Relaxed structures from a DFT study of Fe on In's site at the In core of the 30° Shockley partial in InP (F-43m)

They can include metastable forms and reference structures, such as a clean host or a free molecule. Learned potentials proposed many of the starting structures, and made any amorphous part.

The defect in the dipole's cell (FeIn287P288, charge +3, net moment 4 μB), relaxed in r2SCAN:
576
Lattice="22.3452 -20.4671 0.9988 21.172 20.4671 -0.9253 0 0 16.707" pbc="T T T"
P 13.005 9.785 -0.396
P 27.513 9.782 -0.251
In 15.43 10.63 -0.28
In 29.908 10.64 -0.342
P 15.459 13.202 -0.271
P 17.895 6.392 -0.22
P 25.144 6.375 -0.177
In 20.312 7.229 -0.181
In 27.541 7.234 -0.234
P 20.283 9.786 -0.209
In 22.696 10.631 -0.201
P 22.697 13.187 -0.174
In 17.888 14.04 -0.19
In 25.104 14.036 -0.205
P 22.812 2.968 -0.083
In 17.97 3.839 -0.142
In 25.21 3.821 -0.1
P 17.953 16.607 -0.112
P 25.128 16.591 -0.129
In 20.386 17.47 -0.082
In 15.866 0.445 0.045
P 13.526 -0.476 0.142
P 20.558 -0.425 0.06
P 27.981 -0.358 0.106
In 22.966 0.416 0.062
Fe 30.192 0.451 0.064
P 18.302 -3.823 0.21
P 25.607 -3.812 0.226
In 20.709 -2.977 0.183
In 13.551 -3.03 0.292
In 28.015 -2.918 0.282
P 30.52 -7.241 0.41
P 32.955 -3.764 0.416
In 11.176 -6.56 0.477
In 32.935 -6.359 0.508
P 11.228 -4.047 0.49
P 8.74 -7.288 0.615
In 6.346 -3.006 0.73
In 35.398 -3.002 0.79
P 6.386 -0.443 0.862
In 4.053 0.469 0.976
P 35.621 -0.418 1.092
P 42.91 -0.433 1.066
In 40.518 0.437 1.113
P 4.406 3.002 1.232
In 6.861 3.831 1.3
P 6.919 6.387 1.421
In 35.965 3.944 1.451
P 35.976 6.471 1.529
P 9.972 -0.635 1.627
In 33.427 0.674 1.63
In 9.358 7.195 1.622
P 11.893 2.922 1.72
P 33.551 3.159 1.7
In 31.132 7.294 1.717
P 31.134 9.831 1.734
In 11.792 10.651 1.675
P 14.244 6.383 1.772
P 28.764 6.372 1.838
P 16.651 9.791 1.818
In 26.308 10.631 1.845
In 14.304 3.824 1.852
In 28.811 3.811 1.858
P 21.526 6.38 1.916
In 16.668 7.229 1.856
In 23.933 7.227 1.908
P 23.903 9.782 1.886
In 19.073 10.631 1.876
P 19.09 13.194 1.899
P 26.304 13.185 1.871
In 21.507 14.044 1.921
P 19.188 2.98 1.969
P 26.424 2.964 1.993
In 21.598 3.825 1.993
P 21.563 16.604 2.001
In 23.978 17.469 1.984
P 31.269 -0.438 2.06
In 12.244 0.411 2.144
In 26.612 0.409 2.111
In 21.945 -16.61 2.223
P 16.961 -0.421 2.195
P 24.209 -0.435 2.153
In 19.363 0.431 2.153
P 19.524 -17.477 2.256
P 22.005 -14.055 2.32
In 24.426 -13.204 2.333
In 22.001 -6.382 2.344
P 21.938 -3.828 2.275
In 17.108 -2.973 2.303
In 24.349 -2.986 2.291
In 17.219 -13.163 2.373
P 17.206 -10.62 2.413
P 24.445 -10.645 2.37
In 19.619 -9.776 2.367
In 26.866 -9.805 2.422
P 19.589 -7.225 2.356
P 26.859 -7.242 2.398
In 14.755 -6.393 2.442
P 14.713 -3.84 2.406
P 29.246 -3.833 2.388
In 29.277 -6.4 2.477
In 9.961 -3.099 2.471
In 31.658 -2.961 2.454
P 31.724 -10.694 2.571
In 12.373 -9.803 2.556
P 12.358 -7.26 2.602
P 34.158 -7.232 2.617
In 7.533 -6.436 2.711
In 36.589 -6.415 2.808
P 7.558 -3.886 2.769
In 7.817 0.429 2.796
P 36.643 -3.836 2.876
In 39.092 -3.009 2.976
P 2.956 -0.438 3.08
In 0.572 0.439 3.121
P 39.273 -0.442 3.175
In 36.917 0.486 3.192
P 8.134 2.928 3.373
P 37.102 3.02 3.516
In 34.778 7.293 3.64
In 10.594 3.721 3.748
P 10.583 6.306 3.733
In 32.311 3.967 3.803
P 32.362 6.488 3.796
In 13 7.204 3.843
P 13.004 9.782 3.782
In 29.921 10.664 3.831
In 27.551 7.233 3.927
P 27.527 9.787 3.921
In 15.429 10.629 3.897
P 15.454 13.201 3.906
P 15.53 2.973 3.979
P 29.993 2.997 4.001
In 17.955 3.821 4.04
P 17.888 6.38 3.958
P 25.152 6.38 3.997
In 20.306 7.226 3.997
P 20.284 9.785 3.968
In 22.698 10.636 3.975
P 22.712 13.196 4.002
In 17.882 14.037 3.987
In 25.123 14.054 3.972
P 25.187 16.615 4.047
P 22.822 2.973 4.091
In 25.216 3.828 4.067
P 17.941 16.603 4.063
In 20.369 17.462 4.096
P 20.605 -0.43 4.231
In 15.669 0.429 4.244
In 23.001 0.424 4.229
In 30.139 0.461 4.185
P 23.128 -17.473 4.308
In 25.555 -16.612 4.325
P 27.785 -0.453 4.264
In 18.351 -16.594 4.354
P 25.625 -14.056 4.426
P 18.394 -14.043 4.45
In 20.811 -13.19 4.413
P 23.212 -7.234 4.441
In 18.384 -6.383 4.447
P 18.326 -3.831 4.384
P 25.574 -3.841 4.4
In 20.728 -2.981 4.358
In 27.99 -3.005 4.449
P 13.227 -0.431 4.369
In 28.052 -13.214 4.5
P 28.085 -10.651 4.521
P 20.816 -10.636 4.454
In 16.007 -9.782 4.513
In 23.233 -9.791 4.455
P 15.979 -7.236 4.512
In 25.629 -6.399 4.474
In 13.478 -2.98 4.473
P 13.603 -10.643 4.608
In 30.512 -9.816 4.639
P 30.521 -7.238 4.584
P 32.964 -3.766 4.585
In 32.938 -6.365 4.68
In 11.113 -6.349 4.663
P 11.059 -3.761 4.683
P 8.734 -7.255 4.791
In 6.433 -3 4.899
In 35.413 -3.019 4.966
P 6.724 -0.439 4.989
In 4.279 0.427 5.121
P 42.857 -0.442 5.247
P 35.689 -0.438 5.274
In 40.481 0.443 5.286
P 4.441 2.981 5.398
In 6.883 3.814 5.457
In 35.984 3.951 5.632
P 6.929 6.377 5.583
P 35.981 6.477 5.718
In 33.533 0.68 5.808
In 9.362 7.196 5.791
P 11.844 2.888 5.928
P 33.566 3.163 5.883
In 31.137 7.302 5.896
P 31.135 9.837 5.907
In 11.792 10.653 5.851
In 14.277 3.794 6.042
P 14.231 6.36 5.954
P 28.76 6.401 6.023
In 16.657 7.217 6.033
P 16.647 9.782 5.994
In 26.308 10.623 6.015
P 19.194 2.98 6.142
In 28.786 3.855 6.086
P 21.528 6.38 6.091
In 23.935 7.226 6.083
P 23.902 9.779 6.061
In 19.069 10.628 6.052
P 19.089 13.192 6.074
P 26.299 13.175 6.051
In 21.508 14.044 6.094
In 23.982 17.478 6.143
P 26.417 2.967 6.173
In 21.602 3.826 6.166
P 21.567 16.606 6.169
P 16.98 -0.429 6.292
P 24.191 -0.44 6.347
P 31.383 -0.434 6.347
In 19.376 0.431 6.289
In 26.58 0.42 6.338
P 19.515 -17.474 6.431
In 21.936 -16.606 6.401
P 22 -14.052 6.496
In 24.419 -13.196 6.511
P 24.443 -10.64 6.547
In 19.62 -9.776 6.549
P 19.586 -7.225 6.541
In 21.999 -6.385 6.526
P 14.714 -3.848 6.532
P 21.935 -3.83 6.462
In 17.107 -2.98 6.459
In 24.346 -2.993 6.474
In 17.224 -13.161 6.553
P 17.207 -10.617 6.599
In 26.866 -9.805 6.602
P 26.859 -7.242 6.575
In 14.761 -6.399 6.598
P 29.247 -3.836 6.569
In 31.669 -3.003 6.631
In 12.108 0.404 6.564
P 31.725 -10.693 6.745
In 12.375 -9.805 6.688
P 12.362 -7.264 6.689
In 29.28 -6.408 6.656
P 34.156 -7.23 6.795
In 7.527 -6.45 6.901
In 9.927 -3.097 6.912
In 36.591 -6.42 6.989
P 7.529 -3.905 6.99
P 36.645 -3.841 7.06
In 39.095 -3.014 7.158
P 2.98 -0.425 7.174
In 0.585 0.44 7.247
In 7.679 0.447 7.222
P 39.287 -0.448 7.37
In 36.942 0.488 7.395
P 8.09 2.965 7.575
P 9.933 -0.625 7.737
P 37.109 3.02 7.698
In 34.774 7.327 7.819
In 10.562 3.741 7.944
P 10.574 6.321 7.912
In 32.319 3.974 7.989
P 32.365 6.495 7.975
In 12.996 7.209 8.02
P 13.003 9.787 7.959
In 29.91 10.641 8.011
P 17.896 6.392 8.133
In 27.539 7.236 8.118
P 20.284 9.786 8.144
P 27.514 9.784 8.101
In 15.43 10.629 8.074
P 15.458 13.201 8.084
In 25.105 14.035 8.148
P 15.56 2.978 8.152
P 29.997 3.009 8.191
In 17.972 3.839 8.212
P 25.144 6.376 8.177
In 20.313 7.23 8.172
In 22.697 10.63 8.152
P 22.698 13.187 8.179
In 17.888 14.039 8.164
P 17.954 16.606 8.242
P 25.128 16.59 8.224
P 22.812 2.969 8.271
In 25.206 3.824 8.255
In 20.386 17.47 8.271
P 27.801 -0.452 8.45
P 20.558 -0.425 8.415
In 15.868 0.445 8.399
In 22.964 0.418 8.418
In 30.146 0.478 8.425
P 23.133 -17.474 8.476
In 18.358 -16.593 8.536
In 25.564 -16.615 8.485
In 20.71 -2.977 8.537
P 13.528 -0.475 8.496
P 25.628 -14.058 8.592
P 18.398 -14.043 8.629
In 20.814 -13.19 8.593
P 20.82 -10.636 8.632
In 23.236 -9.791 8.635
P 23.216 -7.235 8.619
In 18.37 -6.375 8.627
P 18.303 -3.821 8.564
P 25.579 -3.84 8.579
In 13.552 -3.029 8.645
In 27.994 -3.009 8.635
In 28.059 -13.228 8.668
P 28.086 -10.661 8.697
In 15.994 -9.769 8.692
P 15.96 -7.221 8.694
In 25.633 -6.399 8.653
P 13.578 -10.6 8.787
In 30.512 -9.823 8.817
P 30.52 -7.243 8.765
In 11.177 -6.559 8.831
P 11.229 -4.046 8.844
P 32.961 -3.77 8.773
In 32.938 -6.372 8.863
P 8.741 -7.287 8.969
In 6.346 -3.006 9.083
In 35.412 -3.02 9.146
P 6.386 -0.444 9.216
In 4.052 0.469 9.329
P 42.914 -0.433 9.42
P 35.68 -0.438 9.452
In 40.524 0.439 9.467
P 4.405 3.002 9.585
In 6.861 3.831 9.654
In 35.985 3.954 9.808
P 6.918 6.387 9.775
P 35.982 6.479 9.884
P 9.972 -0.635 9.981
In 33.539 0.686 10.024
In 9.358 7.195 9.977
In 11.79 10.653 10.031
P 11.894 2.922 10.073
P 33.567 3.168 10.069
P 14.245 6.383 10.125
In 31.139 7.301 10.081
P 31.136 9.837 10.089
In 14.305 3.825 10.206
P 28.76 6.404 10.205
In 16.668 7.229 10.21
P 16.651 9.791 10.172
P 23.903 9.782 10.24
In 19.073 10.631 10.23
In 26.308 10.631 10.199
P 26.305 13.184 10.224
P 19.19 2.98 10.324
In 21.599 3.826 10.35
In 28.786 3.86 10.287
P 21.526 6.38 10.27
In 23.933 7.227 10.265
P 19.09 13.194 10.253
In 21.507 14.044 10.275
In 23.978 17.468 10.337
P 26.419 2.967 10.352
P 21.563 16.604 10.355
P 16.964 -0.419 10.55
P 24.198 -0.439 10.516
In 12.244 0.411 10.497
In 19.368 0.432 10.512
In 26.588 0.421 10.53
P 19.524 -17.475 10.61
In 21.946 -16.61 10.576
P 21.936 -3.829 10.631
P 31.389 -0.423 10.571
P 22.005 -14.055 10.673
In 17.225 -13.159 10.728
In 24.427 -13.205 10.687
P 24.446 -10.646 10.725
In 19.621 -9.775 10.722
P 19.588 -7.224 10.71
In 22 -6.383 10.7
In 17.11 -2.972 10.658
In 24.347 -2.992 10.653
P 17.208 -10.617 10.767
In 26.867 -9.807 10.777
P 26.86 -7.242 10.753
In 14.757 -6.391 10.796
In 29.281 -6.406 10.836
P 14.714 -3.838 10.761
P 29.248 -3.833 10.751
In 9.961 -3.099 10.825
In 31.67 -2.997 10.821
P 31.723 -10.693 10.927
In 12.376 -9.798 10.912
P 12.36 -7.256 10.956
P 34.155 -7.228 10.979
In 7.533 -6.436 11.064
P 7.558 -3.886 11.122
In 7.817 0.428 11.149
In 36.59 -6.42 11.166
P 36.644 -3.841 11.238
In 39.093 -3.012 11.332
P 2.956 -0.438 11.434
P 39.289 -0.446 11.534
In 0.572 0.44 11.477
In 36.944 0.492 11.571
P 8.134 2.927 11.727
P 37.107 3.026 11.877
In 34.78 7.293 11.998
In 10.593 3.721 12.101
P 10.583 6.306 12.087
P 13.004 9.782 12.136
In 32.314 3.966 12.182
P 32.364 6.486 12.155
In 13 7.204 12.196
In 29.921 10.666 12.188
P 15.53 2.973 12.332
P 17.888 6.38 12.312
In 27.546 7.243 12.302
P 20.284 9.785 12.321
P 27.524 9.794 12.28
In 15.429 10.628 12.252
In 22.698 10.636 12.329
P 15.454 13.2 12.263
In 17.882 14.036 12.341
In 25.123 14.054 12.325
P 22.823 2.973 12.447
P 29.992 3.006 12.382
In 17.955 3.821 12.394
In 25.217 3.827 12.441
P 25.151 6.38 12.354
In 20.306 7.226 12.351
P 22.712 13.196 12.355
P 17.94 16.602 12.419
P 25.187 16.615 12.4
In 20.369 17.462 12.45
P 20.61 -0.428 12.59
P 27.8 -0.447 12.642
In 15.669 0.429 12.598
In 23.007 0.425 12.603
P 23.127 -17.473 12.663
In 18.356 -16.59 12.712
In 25.555 -16.611 12.679
P 18.327 -3.83 12.739
In 20.729 -2.98 12.716
P 13.227 -0.43 12.722
In 30.151 0.477 12.675
P 25.625 -14.055 12.78
P 18.396 -14.04 12.805
In 20.813 -13.188 12.768
P 20.817 -10.634 12.809
In 23.235 -9.789 12.81
P 23.214 -7.232 12.795
In 18.385 -6.382 12.803
In 25.631 -6.396 12.831
P 25.577 -3.837 12.758
In 13.478 -2.98 12.827
In 27.993 -3.002 12.82
In 28.052 -13.213 12.854
P 28.085 -10.649 12.877
In 16.008 -9.781 12.868
P 15.98 -7.235 12.867
P 30.52 -7.233 12.945
P 13.604 -10.643 12.963
In 30.512 -9.813 12.996
In 32.936 -6.354 13.045
In 11.113 -6.348 13.018
P 11.059 -3.761 13.037
P 32.958 -3.751 12.964
P 8.734 -7.254 13.146
In 6.433 -3 13.253
In 35.412 -3.008 13.323
P 6.724 -0.439 13.343
In 4.278 0.427 13.475
P 35.675 -0.43 13.622
P 42.858 -0.442 13.604
In 40.483 0.444 13.65
P 4.441 2.981 13.751
In 6.883 3.814 13.811
P 6.929 6.377 13.937
In 35.973 3.947 13.995
P 35.981 6.474 14.075
In 9.362 7.196 14.145
In 33.508 0.661 14.209
In 11.791 10.655 14.205
P 11.843 2.888 14.281
P 33.562 3.154 14.251
P 14.231 6.36 14.307
In 31.131 7.299 14.257
P 16.647 9.782 14.348
P 31.134 9.835 14.262
In 14.276 3.794 14.394
P 21.527 6.38 14.445
P 28.759 6.391 14.383
In 16.657 7.217 14.386
In 23.934 7.226 14.44
P 23.901 9.78 14.415
In 19.069 10.628 14.406
In 26.305 10.627 14.374
P 19.09 13.191 14.428
P 26.298 13.178 14.406
In 21.508 14.044 14.447
P 19.193 2.98 14.496
P 26.425 2.963 14.531
In 21.601 3.826 14.523
In 28.807 3.84 14.51
P 21.567 16.605 14.523
In 23.982 17.478 14.497
P 16.978 -0.43 14.645
In 19.374 0.431 14.644
P 24.22 -0.43 14.71
P 19.516 -17.473 14.788
In 21.937 -16.605 14.757
P 21.942 -3.826 14.817
In 17.106 -2.98 14.813
In 24.353 -2.982 14.838
In 26.629 0.416 14.761
P 22.002 -14.05 14.851
In 17.223 -13.161 14.909
In 24.42 -13.194 14.866
P 24.445 -10.637 14.901
In 19.621 -9.774 14.903
P 19.59 -7.223 14.896
P 26.862 -7.236 14.93
In 22.003 -6.38 14.882
P 14.713 -3.849 14.886
P 29.248 -3.821 14.932
P 31.347 -0.363 14.861
In 12.108 0.404 14.918
P 17.208 -10.617 14.954
In 12.374 -9.808 15.043
In 26.867 -9.799 14.957
P 12.361 -7.266 15.044
In 14.761 -6.4 14.952
In 29.28 -6.39 15.015
In 31.654 -2.936 15
P 31.725 -10.692 15.099
P 34.156 -7.228 15.152
In 7.527 -6.449 15.256
In 36.588 -6.414 15.344
P 7.528 -3.904 15.344
In 9.927 -3.098 15.266
P 36.641 -3.836 15.417
In 39.09 -3.013 15.513
P 2.98 -0.426 15.528
In 0.586 0.439 15.603
In 7.679 0.446 15.575
P 39.275 -0.447 15.725
In 36.923 0.48 15.755
P 8.09 2.965 15.928
P 9.932 -0.625 16.09
P 37.108 3.015 16.055
In 34.758 7.311 16.173
In 10.562 3.741 16.297
In 32.248 3.933 16.343
P 10.574 6.32 16.265
P 32.352 6.466 16.326
In 12.996 7.209 16.372
P 29.993 2.815 16.53
P 15.559 2.978 16.505
P 23.134 -17.474 16.83
In 25.564 -16.614 16.839
In 18.354 -16.593 16.892
P 25.629 -14.058 16.946
In 20.814 -13.187 16.947
P 18.399 -14.043 16.983
In 28.059 -13.227 17.021
P 20.825 -10.633 16.986
In 15.989 -9.776 17.046
In 23.241 -9.782 16.989
P 15.959 -7.225 17.047
P 23.228 -7.224 16.972
In 18.369 -6.377 16.98
In 25.645 -6.375 17.006
P 28.087 -10.66 17.05
P 13.573 -10.612 17.14
In 30.512 -9.82 17.17
